DFT results

According to DFT-LDA, B1 K1 Mg1 O3 [P63/mmc] has a calculated bandgap of 4.23 eV. At the MEAM (force field) level, L12 PdCu3 (+1% biaxial strain in the (001) plane) shows a lowest optical-branch frequency at the BZ center (negative for an imaginary mode) of 119.0 cm⁻¹. According to r²SCAN+rVV10, Pt1 Re1 Se2 Te2 [Pm] has an E_f of -0.12 eV/atom. At the PET-OMat-S (machine-learned potential) level, Fe1 Mn2 Ni12 Pd1 [Pmmm] shows a volume of 11.4 Å3/atom. According to DFT (PBEsol), Ag1 F3 Li2 [Immm] (at 4.5 GPa) has a volume of 10.2 Å3/atom. According to DFT (PBEsol), Ag2 K1 P1 S4 [I-42m] (at 4 GPa) has a calculated lowest direct bandgap of 1.169 eV. According to PET-OMat-S (machine-learned potential), Sn3Ge2Si9 [R3m] has a volume of 23.7 Å3/atom. According to DFT (PBEsol), Ge1 Si5 [C2/m] (+3.6% biaxial strain in the (100) plane, other dimensions held) (remark: doubtful: the gap is so narrow that the bands may be crossed or inverted) has a calculated lowest direct bandgap of 0.226 eV. At the DFT (PBEsol) level, aluminium sulphide (Al2S3) [R-3c] (+2% biaxial strain in the (0001) plane) shows a calculated bandgap of 2.44 eV. Experiment gives unstrained Al2S3 (α, P61) a band gap of 4.1 eV (300 K). At the MS2 level, C4 Si1 Sn3 [P-43m] (+1% biaxial strain in the (001) plane) shows a hole effective mass mh* harmonically averaged over directions of 0.501 m₀. At the GW (G0W0@PBE) level, yttrium tantalate (YTaO4) [P-4m2] (at 4 GPa) shows a calculated bandgap of 3.76 eV. As measured, YTaO4 (phase not stated) at ambient pressure has an optical gap of 5.1 eV (absorbance spectrum). According to r2SCAN meta-GGA, Hf3 Si8 V1 [C222] has a DOS within ~0.4 eV of EF of 0.256 states/eV per atom.